| Crystal | Symmetry | Case | Method | Remark | Result |
|---|---|---|---|---|---|
| wurtzite aluminum nitride | - | Re substitutional on Al, μ_tot(q = -1) = 1 μB, μ_tot(q = -2) = 0 μB, q = -1 in a metastable atomic configuration | r2SCAN | - | ΔQ (-1/-2) 3.11 amu^½ Å; max. atomic displacement, -1/-2 0.20 angstrom |
| Ni on the Mo site at the coincidence interface between tetragonal MoSi₂(110) and Ti-terminated TiN(111) | - | 0.71 nm² of interface per solute atom, surface cell ratio 4:9, relative rotation 0.1°, residual TiN strain 0.9% / 0.6% | RPBE | the same calculation in r2SCAN missed its lab check; an idealized interface, with no sites tried inside the TiN; the conductor would break within itself first | effect of solute on work of separation, per solute atom, Rice-Wang (positive = cohesion-enhancing, negative = embrittling), MoSi₂-side fracture surface carrying the solute -0.52 eV |
| Na₂Si₂O₅ with an amorphous structure | - | one triplet O2 molecule | transition-state theory on r²SCAN on r²SCAN+rVV10 geometries | not checked against measurements; a learned potential made the glass; the search can miss sites where the gas takes an electron or reacts; uncertain by an order of magnitude or more; a real film may be far more permeable; in some cells a lower path may be missing, or one of the path's saddles is unconfirmed, so the barrier may be too low | lg P at 25 °C (permeability P in mol/(m·s·Pa), dilute permeant, median over 5 cells) -41.1; lg P at 200 °C (permeability P in mol/(m·s·Pa), dilute permeant, median over 5 cells) -31.7; lg P at 400 °C (permeability P in mol/(m·s·Pa), dilute permeant, median over 5 cells) -26.8 |
| amorphous In-Ga oxide (In:Ga = 1:2) | - | Ga atom (bonded to 5 O; 3.88 Å from the defect) at an O vacancy (charge +2; the missing O was bonded to 1 In and 2 Ga; nearest metals Ga at 1.7 Å, Ga at 2.0 Å, In at 2.5 Å, Ga at 3.0 Å and Ga at 3.0 Å) | r2SCAN | not checked against measurements; a learned potential made the glass; without the cell's charged background, about 0.2 eV higher per unit of positive charge; with the core hole its sign may differ | initial-state gallium 1s core-electron binding energy minus its mean value in the film without defects 0.10 eV; Ga 1s binding energy shift without final-state effects, relative to the same atom in the absence of the defect 0.31 eV |
| gaseous 1,3,5-C6H3F3 | - | name: 1,3,5-trifluorobenzene | G0W0@ωB97X-D3(BJ)//ωB97X-D3(BJ) | - | ionisation energy of occupied level 7, counted from the highest, degenerate levels grouped 17.0 eV; ionisation energy of occupied level 8, counted from the highest, degenerate levels grouped 17.5 eV; ionisation energy of occupied level 9, counted from the highest, degenerate levels grouped 17.8 eV; ionisation energy of occupied level 10, counted from the highest, degenerate levels grouped 18.6 eV; ionisation energy of occupied level 11, counted from the highest, degenerate levels grouped 19.7 eV |
| cubic ZnS (F-43m) with Br on 6.25% of the S sites (1.6×10²¹ cm⁻³) | - | periodic array of neutral dopants, at the undoped r2SCAN lattice, no spin-orbit coupling | LAK on r²SCAN geometries | not checked against measurements; the sampled k-points may miss some valleys | Fermi energy above the conduction band edge for jellium doping of the pure host to the same electron density 1.075 eV |
| gas-phase reaction e + TaF₄(OH) → OH⁺ + TaF₄ + 2e | - | - | CCSD(T)//ωB97X-D3(BJ) | not checked against measurements | thermodynamic threshold (T = 0 K) 17.94 eV |
| tungsten disilicide (WSi₂) | I4/mmm | diffusion of interstitial C, 2D migration within the (001) plane, highest saddle point, C with 2 Si + 2 W neighbours, host Si relaxed off-site | r2SCAN | - | C Bader charge -1.86 e; Bader atomic volume of carbon 10.5 Å3 |
| the reaction (CH3)2NNH2* → N(CH3)2* + NH2* on Mo(110) precovered with 3.6 PF3 per nm² | - | 1.12 nm² cell | RPBE//rev-vdW-DF2 | any barrier to entering the layer is left out | saddle-point energy with respect to the gaseous reactant -0.23 eV |
| β-Si₃N₄(0001) surface with 6.0 Cl atoms and 6.0 NH groups per nm² | - | etch step (*N)SiCl3 + HF(g) → *NH + SiCl3F(g) (HF breaking the last Si-N back bond; once the site has reacted with 2 HCl), 1.50 nm² surface cell | transition-state theory on HSE06-D3(BJ)//r²SCAN+rVV10 | r2SCAN+rVV10 missed its lab check on barriers; a higher saddle may lie on the way; includes the strain of a crowded layer | common logarithm of the rate in s⁻¹ per empty site for crossing the barrier from the gas at 1 Torr and 25 °C -9.1; common logarithm of the rate in s⁻¹ per empty site for crossing the barrier from the gas at 1 Torr and 250 °C -4.2; common logarithm of the rate in s⁻¹ per empty site for crossing the barrier from the gas at 1 Torr and 600 °C -1.6; log10(k/s⁻¹) for barrier crossing from the adsorbed state at 25 °C -2.1; log10(k/s⁻¹) for barrier crossing from the adsorbed state at 250 °C 3.9 |
| amorphous Ga-Zn oxide (Ga:Zn = 5:1) | - | Ga atom (neighbours O at 1.79, 1.84, 1.84 and 1.89 Å; nearest metal Ga at 2.83 Å), defect-free, quenched sample 8 | r2SCAN | not checked against measurements; a learned potential made the glass | initial-state gallium 1s core-electron binding energy minus its mean value in the film without defects -0.40 eV |
| one Rh atom filling a single Co vacancy 4.3 Å beneath the Co/Si-terminated (100) facet of CoSi | - | - | RPBE on rescaled rev-vdW-DF2 geometries | the same calculation in rev-vdW-DF2 missed its lab check on pure metals; the clean slab may be magnetic | substitution energy of Rh for Co relative to solid Rh and ferromagnetic bulk Co -0.12 eV |
| a shorted capacitor of polar (Pca21) Hf0.5Zr0.5O2 (001) between Ir(111) electrodes | - | 8 cation planes thick, ordered alloy, fcc Ir strained to fit the film, abrupt single-domain model, polarization counted from cubic fluorite | TASK on r²SCAN+rVV10 geometries | not checked against measurements; the electrode is strained by up to 6.7% | internal electric field along the film normal (positive along the polarization) 2.8 MV/cm |
| hafnium silicate (HfSiO₄) | I4₁/amd | Si–N defect pair (Si_Hf–N_O), charge 0, spin 1/2, about Cs symmetry, nucleus: O with 2 Si at 1.66 to 1.80 Å and 1 Hf at 2.48 Å, 2.64 Å from the atom with the most spin, mean of 2 alike | HSE06 | - | smallest-magnitude principal value of the ¹⁷O hyperfine tensor -4.22 MHz; ¹⁷O A-tensor eigenvalue of intermediate magnitude -4.55 MHz; principal component of A(¹⁷O) with the largest absolute value -14.4 MHz; core-polarisation term of the isotropic ¹⁷O HFCC 2.23 MHz |
| Mo(NH₂)(PF₃)₃* → Mo(NH₂)(PF₃)₂* + PF₃* on the Mo/N-terminated β-Mo₂N(001) surface | - | - | harmonic transition-state theory on RPBE//rev-vdW-DF2 | further bonds break past the saddle | log10 k_fwd (s⁻¹) at 200 °C -2.2; log10 k_fwd (s⁻¹) at 300 °C 0.3; log10 k_fwd (s⁻¹) at 400 °C 2.1; log10(k_rev/s⁻¹) at 300 °C, per site at unit coverages 5.7 |
| interfacial Zr in the Al(111)/Ti-TiN(111) coincidence interface (Ti-terminated TiN) | - | 0.90 nm² of interface per solute atom, surface cell ratio 13:12, relative rotation 16.1°, residual TiN strain -1.7% / -1.7% | r2SCAN | not checked against measurements; an idealized interface, with no sites tried inside the TiN; may depend on the cell's size | E_seg,min (from a bulk Al substitutional site, negative if bound) -0.40 eV |
| amorphous InGaZnO_x (In/Ga/Zn molar ratio 1/3/2) | - | O atom (neighbours Ga at 1.90 Å (which has 4 O), Zn at 2.10 Å (4 O), In at 2.22 Å (5 O), In at 2.26 Å (6 O); 2.76 Å from the defect) at an O vacancy (charge +2; the missing O was bonded to 2 In, 1 Ga and 1 Zn; nearest metals Zn at 2.2 Å, In at 2.3 Å, In at 2.3 Å, Ga at 2.9 Å and Ga at 3.2 Å) | r²SCAN ΔSCF | not checked against measurements; a learned potential made the glass; without the cell's charged background, about 0.2 eV higher per unit of positive charge | O 1s XPS binding energy shift vs. the mean over O atoms in the defect-free film 0.06 eV |
| alpha-alumina | R3̄c | H–Ca defect pair (Hᵢ–Ca_Al), charge +1, spin 1/2, about C1 symmetry, nucleus: Al with 6 O at 1.85 to 1.98 Å, 1.87 Å from the atom with the most spin | PBEsol on HSE06 geometries | the isotropic part lacks core polarization | ²⁷Al isotropic hyperfine coupling constant -10.5 MHz; ²⁷Al anisotropic hyperfine constant b (A∥ = a + 2b) 0.65 MHz |
| ligand redistribution ScBr₃(g) + SiCl(CH₃)₃(g) → ScBr₂Cl(g) + SiBr(CH₃)₃(g) | - | - | transition-state theory with Eckart tunneling on PW6B95-D3(BJ)//ωB97X-D3(BJ) | not checked against measurements; overstated, as the saddle lies below the reactants | log10(k∞/cm³ molecule⁻¹ s⁻¹) at 100 °C -14.2; log10(k∞/cm³ molecule⁻¹ s⁻¹) at 200 °C -14.4; log10(k∞/cm³ molecule⁻¹ s⁻¹) at 300 °C -14.5; log10(k∞/cm³ molecule⁻¹ s⁻¹) at 400 °C -14.6 |
| MgF₂(110) | - | ligand transfer F* + AlCl(CH3)2 → CH3* + AlFCl(CH3), which hands CH3 to a top Mg atom (originally bonded to 5 F), 1.58 nm² surface cell | rev-vdW-DF2//r²SCAN+rVV10 | not checked against measurements; the product has a lower form | reaction energy from the separated reactants to the separated products 1.94 eV; energy of the desorbed gaseous product relative to its adsorbed state 2.36 eV |
| monoclinic gallium oxide | - | Mg–In defect pair (Mg_Ga–In_Ga), charge 0, spin 1/2, on the Ga site with 6 O at a mean 2.00 Å and the Ga site with 6 O at a mean 2.00 Å, about C1 symmetry, nucleus: Ga with 4 O at 1.81 to 1.91 Å, 1.91 Å from the atom with the most spin | DD-PBE0 on HSE06 geometries | - | CQ(⁶⁹Ga) 33.9 MHz; Voronoi atomic spin population ρ -0.005 electrons |
| P-doped InGaZnO₄ (R3m, 11.1% of In sites substituted, 1.4×10²¹ cm⁻³) | - | Ga/Zn layer-ordered crystal, charge-neutral dopants repeated periodically, cell at the pristine-host r2SCAN lattice, dopant site symmetry m (Cs) | r2SCAN | not checked against measurements; another form is close in energy, and other methods may prefer it | average linear lattice strain if the cell were allowed to relax 0.140 %; strain along the c axis if the cell were allowed to relax 0.218 %; basal-plane strain upon cell relaxation 0.100 %; linear lattice strain per unit dopant concentration 1.02 Å3; calculated Eg(strained) − Eg(unstrained) for the dopant-induced lattice strain alone -0.018 eV |
| nickel monoaluminide (NiAl) | Pm3̄m | Nb substitutional on Al, chemical potentials bounded by the elemental phases or spontaneous vacancy formation, competing compounds not considered | RPBE on r²SCAN geometries | not checked against measurements | solution energy of Nb under Ni-rich conditions, relative to bulk Nb 0.12 eV; solution energy of Nb under Al-rich conditions, relative to bulk Nb 1.16 eV |
| BiSbTe₃ | P2/m | Ge substitutional on Bi, chemically ordered alloy | DD-RSH-CAM | this method missed its lab check | q_max (stable charge states) 0.00 e; minimum stable charge q_min -1 e |
| amorphous InGaZnO_x (In/Ga/Zn molar ratio 4/1/1) | - | O atom (bonded to 2 In and 1 Ga; 2.61 Å from the defect) at an O vacancy holding two H (charge 0; as two H on metals; the missing O was bonded to 4 In; nearest metals In at 2.1 Å, In at 2.2 Å, In at 2.3 Å, In at 2.4 Å and Ga at 3.2 Å) | HSE06 on r²SCAN geometries | such values missed their lab check; a learned potential made the glass | ¹⁷O quadrupolar coupling constant C_Q 5.97 MHz |
| 4H-SiC (P63mc) with N on 0.781% of the Si sites (3.8×10²⁰ cm⁻³) | - | periodic array of neutral dopants, site beside 4 C (quasi-cubic), at the undoped r2SCAN lattice, site symmetry m | r2SCAN | not checked against measurements; another form is close in energy, and other methods may prefer it | average linear lattice strain if the cell were allowed to relax -0.068 %; strain along the c axis if the cell were allowed to relax -0.127 %; basal-plane strain upon cell relaxation -0.039 %; linear lattice strain per unit dopant concentration -1.81 Å3; calculated Eg(strained) − Eg(unstrained) for the dopant-induced lattice strain alone 0.004 eV |
| ordered Hf₀.₅Zr₀.₅O₂ | Pc | Ta–La defect pair (Ta_Hf–La_Zr), ferroelectric orthorhombic phase with alternating (001) planes of Hf and Zr, q = +1, S = 1/2, near-C1 symmetry | DD-PBE0 on HSE06 geometries | a lower, rearranged state exists | sum of Hf atomic spin populations 0.00 electrons; sum of La atomic spin populations 0.03 electrons; sum of O atomic spin populations 0.99 electrons; sum of Ta atomic spin populations 0.00 electrons; sum of Zr atomic spin populations -0.02 electrons |
| ordered Ga₀.₅Al₀.₅Sb | P4̄m2 | Bi substitutional on Ga, chemically ordered alloy | HSE06 | - | ZPL energy for electron capture by the +1 charge state 0.61 eV; Franck–Condon relaxation energy on electron trapping by the +1 charge state 0.08 eV; luminescence band maximum for radiative capture of an electron by the defect with charge +1 0.52 eV; PL FWHM (300 K, electron capture, initial charge +1) 0.15 eV |
| clean Ir(111) | - | ordered monolayer of the phosphonic acid C6H7O3P (R-PO(OH)2 → RPO3H* + ½ H2, R = phenyl), molecules packed at 3.93 per nm², 2 to a cell | r²SCAN+rVV10 on rev-vdW-DF2 geometries | not checked against measurements; a thicker slab probably binds a little more strongly | reaction energy per molecule relative to the uncoated surface and gas-phase molecules (negative = favorable) -1.90 eV |
| hexagonal gallium nitride | - | Fe–Be defect pair (Fe_Ga–Be_Ga), most stable configuration of each charge state | HSE06 | not checked against measurements | formation energy change ΔE_form at the VBM for defect charge +1 and a -1.5% hydrostatic change in cell volume -107 meV; formation energy at -2% (001) biaxial strain relative to the unstrained crystal, charge state +1, Fermi level at the valence band maximum -324 meV; change in defect formation energy at -1% strain under uniaxial stress along [100] for charge state +1, most favorable orientation, Fermi level at the VBM -42 meV |
| C | Fd-3m | Mg on C's site next to Sn on C's site, charge +2, spin 1, about C3v symmetry | PBEsol on HSE06 geometries | such values missed their lab check; probably depends on the cell's size; not corrected for spin contamination | spin-spin dipolar zero-field splitting parameter D 605 MHz; absolute value of the rhombic ZFS parameter E (spin-spin part) 0.00 MHz |
| α-quartz SiO₂(0001) with 9.7 geminal silanol groups per nm² | - | reaction O-H* + InMe3 → O-InMe2* + CH4 (first ligand exchange), 1.44 nm² surface cell | transition-state theory on ωB97M-V//r²SCAN+rVV10 | r2SCAN+rVV10 missed its lab check on barriers | log10(k/s⁻¹) from the adsorbed state at 300 °C 7.1; log10(k/s⁻¹) from the adsorbed state at 400 °C 7.8 |